Simulation summary

gaseous HNsBu2, name: di-sec-butylamine; binary-encounter-Bethe (BEB) theory on Hartree-Fock orbitals with an ωB97M-V threshold (remark: not checked against measurements); total electron-impact ionization cross section at 70 eV 23.5 Å²; total electron-impact ionization cross section at 100 eV 23.0 Å²; total electron-impact ionization cross section at 200 eV 18.3 Å²; total electron-impact ionization cross section at 500 eV 10.7 Å²; total electron-impact ionization cross section at 1000 eV 6.49 Å²
polar orthorhombic (Pca21) Hf0.5Zr0.5O2 with Ce on 6.25% of the cation sites, (111) film at -1% biaxial strain, one quasi-random Hf15Zr15Ce2O64 cell; HSE06 on r²SCAN+rVV10 geometries (remark: not checked against measurements); computed band gap (counting any defect levels) 4.0 eV
monoclinic Hf0.5Zr0.5O2, space group P21/c, doped with calcium (3.12% of cation sites) and containing 1.56% compensating oxygen vacancies, in-plane cell vectors of the polar phase's (001) plane scaled by +2% biaxial strain, own orientation of lowest energy, one special quasi-random Zr16Hf15CaO63 cell; DFT-PBEsol (remark: not checked against measurements); energy relative to the polar Pca21 film -79.6 meV per formula unit
β-Ga2O3 (C2/m, monoclinic), Co-on-Ga substitution, charge -1, spin 3/2, on the Ga site with 6 O at a mean 2.00 Å, about Cs symmetry, nucleus: O with 2 Ga at 1.80 to 1.89 Å and 1 Co at 2.05 Å, 2.05 Å from the atom with the most spin, mean of 2 alike; r²SCAN on HSE06 geometries (remark: in a test radical the isotropic part was over 25% off the all-electron value); isotropic ¹⁷O hyperfine coupling a -16.3 MHz; axial ¹⁷O hyperfine coupling b (A∥ = a + 2b) -2.91 MHz
SiMe3F adsorbed on bare Ru(0001), coverage 0.99 per nm², reacted: split into SiC2H6F (on Ru) and CH3 (on Ru), 1 Si-C bond opened; vdW-DF2 (remark: the same calculation in r2SCAN+rVV10 missed its lab check; other products may be lower); reactive adsorption energy from the gas (negative if exothermic) 0.25 eV
Zr-doped 2H-WSe2 monolayer (free-standing) with Zr replacing W and a neighbouring adsorbed H atom; r²SCAN+rVV10 (remark: the same atoms are lower as another defect; not checked against measurements); binding energy (positive if they attract) (between neutral defects) 1.50 eV
scission of CH3CH2CH2* into CH3CH2CH* and H* on the (100) face of the δ phase of Ni2Si terminated by Ni (axes b < a < c); harmonic transition-state theory on RPBE//rev-vdW-DF2; log10 of the forward rate constant in s⁻¹ (200 °C) 6.3; log10 of the forward rate constant in s⁻¹ (300 °C) 7.5; log10 of the forward rate constant in s⁻¹ (400 °C) 8.3; log10 of the backward rate constant in s⁻¹ (300 °C, per site at unit coverages) 9.9
AlH2(CH3) adsorbed on the (110) facet of Al3Ta with Al as the terminating layer; rev-vdW-DF2; zero-point energy change on adsorption 0.09 eV; net Bader charge on the adsorbate -0.84 e; work function change on adsorption (one adsorbate per 1.4 nm²) 0.09 eV; highest harmonic wavenumber of the adsorbate 3015 cm-1
solid Cu(S2CNMe2)2, molecular crystal in the C2/c structure, primitive cell of 4 formula units; PBE0-D4//rev-vdW-DF2 (remark: the same calculation in rev-vdW-DF2 missed its lab check on differences between like compounds; melting and decomposition are ignored; this method overstates metal-organics' vapor pressures, on average over tenfold; a very soft mode may overstate the entropy and pressure); log10 of the vapor pressure in Pa (25 °C) -7.7; log10 of the vapor pressure in Pa (175 °C) 0.9; log10 of the vapor pressure in Pa (225 °C) 2.5; log10 of the vapor pressure in Pa (275 °C) 3.9; sublimation temperature at a vapor pressure of 1 Torr 485 K
low-density amorphous InGaZnO4 (4.75 g/cm³), Ga atom (bonded to 4 O; 3.46 Å from the defect) at interstitial H (charge -1; as H on metal; nearest metals Zn at 1.7 Å, In at 1.8 Å, Zn at 2.9 Å, In at 3.2 Å and Ga at 3.3 Å); HSE06 on r²SCAN geometries (remark: such values missed their lab check; a learned potential made the glass; usually not the lowest form at this charge); quadrupole coupling C_Q of ⁷¹Ga 18.8 MHz
the reaction AlH2F* → AlHF* + H* on Al-terminated Al3Ti(110); optB88-vdW//rev-vdW-DF2 (remark: this method puts whole depositions too far uphill); reaction energy (each species adsorbed separately) 0.07 eV
amorphous In-Ga-Zn oxide (In:Ga:Zn = 4:2:3), O atom (bonded to 2 In and 2 Ga; 3.41 Å from the defect) at an O vacancy holding two H (charge 0; as two H on metals; the missing O was bonded to 4 In; nearest metals In at 2.1 Å, In at 2.2 Å, In at 2.6 Å, In at 2.6 Å and In at 3.3 Å); LAK on r²SCAN geometries (remark: such values missed their lab check; a learned potential made the glass); quadrupole coupling C_Q of ¹⁷O -1.69 MHz
(3-aminopropyl)triethoxysilane adsorbed on bare Co(0001), coverage 0.68 per nm², intact; r²SCAN+rVV10 (remark: at best metastable, as a reacted form is lower in r2SCAN+rVV10); net Bader charge on the adsorbate -0.03 e; work function change on adsorption -1.92 eV; magnitude of the adsorbate's Hirshfeld spin moment 0.14 μB
monoclinic HfO2 (P2_1/c, monoclinic), C interstitial defect, charge +2, C1 symmetry, local vibrational mode: the highest of 3; DFT-r2SCAN (remark: its lab check passed, but had no case like this); harmonic wavenumber 1274 cm-1; harmonic wavenumber (¹³C in place of ¹²C at the defect's C) 1243 cm-1; harmonic wavenumber (¹⁸O in place of ¹⁶O at an O 1.31 Å from the defect's C) 1255 cm-1
gas-phase reaction ZrF3Cl → ZrF3 + Cl; a collision-limit estimate on CCSD(T)//PBE0-D3(BJ) (remark: not checked against measurements); log10 of an upper bound on the high-pressure rate constant in s⁻¹ (200 °C) -37.3; log10 of an upper bound on the high-pressure rate constant in s⁻¹ (300 °C) -28.0; log10 of an upper bound on the high-pressure rate constant in s⁻¹ (400 °C) -21.4
gas-phase ion-pair formation e⁻ + Hf(MeCp)2Me(OMe) → Hf(MeCp)2Me⁺ + OCH3⁻ + e⁻; r²SCAN-D4//ωB97X-D3(BJ) (remark: not checked against measurements); thermochemical threshold energy at 0 K 8.58 eV
otherwise hydrogen-terminated Ge(110) surface, reaction GeH2(g) → GeH2* (addition to dangling bonds; the Ge atom bridges the two sites) at two bonded surface atoms (bare Ge and bare Ge), cell cross-section 1.36 nm² parallel to the surface; r²SCAN+rVV10 (remark: not checked against measurements); reaction energy (from the separated reactants to the product) -2.28 eV
organosilicate glass (SiCOH) with 25% of its bridges as Si-CH2-Si (Si32C16O48H32 model), one H2O molecule, most stable site in a single supercell, center 2.19 Å from the nearest unperturbed host atom, shortest guest–host distance d(H–O) = 1.96 Å, static; r²SCAN+rVV10 (remark: the glass is a bond-switching model); harmonic wavenumber of the guest with the glass held still (highest mode) 3770 cm-1; harmonic wavenumber of the guest with the glass held still (2nd highest mode) 3670 cm-1; harmonic wavenumber of the guest with the glass held still (3rd highest mode) 1600 cm-1; harmonic wavenumber of the guest with the glass held still (4th highest mode) 500 cm-1; harmonic wavenumber of the guest with the glass held still (5th highest mode) 440 cm-1; harmonic wavenumber of the guest with the glass held still (6th highest mode) 360 cm-1
an isolated pair of neutral H and Au atoms, lowest electronic state found, relative to the separate atoms; scalar-relativistic CCSD(T) (remark: not checked against measurements); interaction energy (0.07 Å apart) 8518.6 eV; interaction energy (0.1 Å apart) 4843.9 eV; interaction energy (0.125 Å apart) 3306.1 eV; interaction energy (0.15 Å apart) 2356.7 eV; interaction energy (0.2 Å apart) 1305.3 eV; interaction energy (0.25 Å apart) 797.0 eV
CH3CH2CH2 adsorbed on Si-terminated tetragonal WSi2(112); rev-vdW-DF2; net Bader charge on the adsorbate -0.62 e; work function change on adsorption (one adsorbate per 1.24 nm²) -0.24 eV; highest harmonic wavenumber of the adsorbate 3001 cm-1
RuHfSi (Ima2, orthorhombic), r2SCAN-optimized geometry with lattice parameters c < a < b; DFT-PBEsol; mean Fermi velocity 3.54 ×10⁵ m/s
aqueous complex formation ([Co(H2O)6]^2+ + CH3S^- = [Co(CH3S)(H2O)5]^+ + H2O), ligand, in any protonation state: methanethiolate; PBE0-D3(BJ)/SMD//B3LYP-D4 with 12 explicit outer waters (remark: the same calculation in ωB97M-V/SMD missed its lab check; the method's mean absolute error on like measurements is 2.2 log units; a structure keeps a stray imaginary mode); log10 of the binding constant at 25 °C 6.9
CoAl(110)/w-AlN(0001)/CoAl(110) heterostructure under short-circuit boundary conditions, 8 cation layers, CsCl-type CoAl pseudomorphic to the film, single ferroelectric domain, abrupt junctions; PBEsol with a finer k-mesh on r²SCAN+rVV10 geometries (remark: the same calculation in r2SCAN+rVV10 missed its lab check; includes any change in the interface's bonding); change in the electron barrier on polarization switching (pointing away from the electrode minus toward it) -0.49 eV
surface reaction HF_ads → F_ads + H_ads on the Si termination of IrSi(011) (cell parameters b < a < c); r²SCAN+rVV10//rev-vdW-DF2 (remark: not checked against measurements); reaction energy (each species adsorbed separately) -1.96 eV
zinc-blende SiGe (F-43m), P on Ge's site, an ordered alloy, in its lowest form at each charge; DFT-r2SCAN (remark: not checked against measurements); isotropic principal value of the elastic dipole (positive if it expands the crystal) (charge +1, Fermi level at the valence band top) -2.6 eV
hydroxylated m-ZrO2(-111) surface (4.5 bridging OH/nm²), reaction O-H* + Mo(NtBu)2(NMe2)2 → O-Mo(NtBu)(NHtBu)(NMe2)2* (Mo(NtBu)2(NMe2)2 = bis(tert-butylimido)bis(dimethylamido)molybdenum), cell footprint 1.33 nm²; r²SCAN+rVV10; H-N distance at the transition state (a bond that the reaction forms) 1.15 Å; Mo-O distance at the transition state (a bond that the reaction forms) 2.20 Å; O-H distance at the transition state (a bond that the reaction breaks) 1.38 Å; lower bound on the transition state's imaginary frequency 122 cm-1
zincblende AlAs, Zn interstitial defect, defect charge +2, concentration 1e20 cm⁻³, carrier-phonon scattering not included; r²SCAN + T-matrix and Boltzmann transport (remark: this method missed its lab check on dopants that give free carriers; the defect's scattering is probably a little low); lattice thermal conductivity at 200 K 52.5 W/(m K); lattice thermal conductivity at 400 K 30.4 W/(m K); lattice thermal conductivity at 600 K 22.1 W/(m K)
otherwise saturated Cl/Si(001)-(2×1) surface, reaction GeH2(g) → GeH2* (addition to dangling bonds; the Ge atom bridges the two sites) at the two atoms of one dimer (bare Si and bare Si), calculated in a cell of 2.36 square nanometers; HSE06-D3(BJ)//r²SCAN+rVV10 (remark: its k-points omit Γ, so the gap may be too wide); computed gap of the thin slab with its surface states (before the step) 1.56 eV; highest occupied level of the slab (before the step, relative to vacuum) -6.32 eV; lowest unoccupied level of the slab (before the step, relative to vacuum) -4.76 eV; computed gap of the thin slab with its surface states (with the products adsorbed) 2.13 eV
SnLi (P2/m, monoclinic), structure optimized with r2SCAN, axes chosen so that c > a > b; LAK + Boltzmann transport with a constant mean free path (remark: not checked against measurements); transverse orbital magnetoresistance Δρ/ρ (averaged over three axes, with field times mean free path at 100 T nm) 2.9 %; transverse orbital magnetoresistance Δρ/ρ (averaged over three axes, with field times mean free path at 1000 T nm) 55 %; longitudinal orbital magnetoresistance Δρ/ρ (averaged over three axes, with field times mean free path at 100 T nm) 1.5 %; longitudinal orbital magnetoresistance Δρ/ρ (averaged over three axes, with field times mean free path at 1000 T nm) 29 %
an isolated pair of neutral Cu and Tc atoms, lowest electronic state found, positive if the Tc end is positive; scalar-relativistic r²SCAN; dipole moment (0.7 Å apart) 3.40 D; dipole moment (0.8 Å apart) 3.75 D; dipole moment (0.9 Å apart) 3.86 D; dipole moment (1 Å apart) 3.73 D; dipole moment (1.1 Å apart) 3.53 D; dipole moment (1.2 Å apart) 3.30 D
amorphous In-Ga-Zn oxide (In:Ga:Zn = 2:1:2), defect-free; LAK on r²SCAN geometries (remark: such values missed their lab check; a learned potential made the glass); mean size of the quadrupole coupling C_Q of ⁶⁷Zn (highest of 4 quenched samples) 24.4 MHz; scatter (1σ) of the mean size of the quadrupole coupling C_Q of ⁶⁷Zn (over 4 quenched samples) 1.9 MHz; mean size of the quadrupole coupling C_Q of ⁷¹Ga (mean over 4 quenched samples) 16.2 MHz; mean size of the quadrupole coupling C_Q of ⁷¹Ga (lowest of 4 quenched samples) 15.6 MHz; mean size of the quadrupole coupling C_Q of ⁷¹Ga (highest of 4 quenched samples) 17.3 MHz; scatter (1σ) of the mean size of the quadrupole coupling C_Q of ⁷¹Ga (over 4 quenched samples) 0.8 MHz
•Si≡Si3 defect near the HfO2/Si(001) interface, depth 0.7 Å in the Si, lower (001) face against HfO2, interface 2; TASK (remark: one site in one model; the same calculation in HSE06 failed its lab check); effective correlation energy U (charge 0) 0.36 eV